Simulation summary

An O atom (bonded to 2 In and 2 Zn; to 2 In and 1 Zn without the defect; 3.08 Å from the defect) at interstitial H (charge +1; as a hydroxyl; nearest metals Zn at 2.4 Å, Zn at 2.6 Å, In at 2.7 Å, Ga at 3.0 Å and In at 3.0 Å) in a-InGaZnO4 (cooling rate 270 K/ps) was studied in DFT-r2SCAN (remark: not checked against measurements; a learned potential made the glass; includes a lasting rearrangement of the glass; without the cell's charged background, about 0.2 eV higher per unit of positive charge; with the core hole its sign may differ), where its initial-state O 1s core-level binding energy shift relative to the O average in the defect-free film equals -0.14 eV and its initial-state oxygen 1s core-electron binding energy minus that of the same atom without the defect equals 0.21 eV.